r²SCAN+rVV10 predicts that Sn2SeTe (space group P21/m) has a mean bond length between the Sn site and its 3 nearest neighbours of 2.874 Å.

DFT (PBEsol) predicts that GaAl2Sb3 (space group P3m1) (at 1 GPa) has a unit cell dimension a of 4.324 Å, a lattice constant c of 10.58 Å, a crystal density of 4.737 g/cm^3, a mean nearest-neighbour distance of 2.643 Å, a minimum first-shell coordination distance d$_{min}$ of Al of 2.648 Å and a maximum distance from Al to its first-shell neighbors of 2.657 Å.

PET-OMat-S (machine-learned potential) gives LuSbAs (space group C2) (-3% uniaxial strain along [010]) a ΔE vs. the undeformed cell of 11.07 meV per atom and a tension-positive uniaxial stress of -5.185 GPa.

PET-OMat-S (machine-learned potential) gives In3NPAs (space group P3m1) (-1.5% uniaxial strain along [0001]) a ΔE vs. the undeformed cell of 1.636 meV per atom and a tension-positive uniaxial stress of -1.530 GPa.

EAM (force field) gives L12 Fe$_{3}$Ni a mean atomic volume of 10.6 Å³ per atom.

DFT (PBE) gives MnSnN$_{2}$ (space group C2/m) (+0.8% biaxial strain in the (010) plane) a density of states within about 0.4 eV of the Fermi energy of 0.092 states/eV per atom, a maximum local spin moment of 4.290 Bohr magnetons, a ΔE vs. the undeformed cell of 1.409 meV per atom and a mean biaxial stress (tension positive) of 2.549 GPa.

hybrid DFT (HSE06) gives chromium trioxide (space group Ama2) (-0.75% uniaxial strain along [001]) (remark: doubtful: the step to a band edge, which was taken from another method's bands, may not hold here) a computed energy gap of 3.23 eV. Experiment gives unstrained CrO3 (Ama2) an optical gap of 2.0 eV.

SevenNet-l3i5 (machine-learned potential) predicts that SnGe3Se4 (space group Cm) (remark: without LO-TO splitting) has an ω$_{max}$(Γ) of 191 cm^-1.